trigonal indium(I) sulfide(10$\bar{1}$0) surface in P31m, trigonal, 11.4 Å slab
functional: hybrid DFT (HSE06)
remark: doubtful: it includes the strain energy of another functional's geometry
E$_{surf}$: 0.21 J/m²

CaW2B6 in Immm
functional: DFT (r2SCAN)
cell parameter a: 3.091 Å
lattice constant b: 7.108 Å
unit cell dimension c: 8.512 Å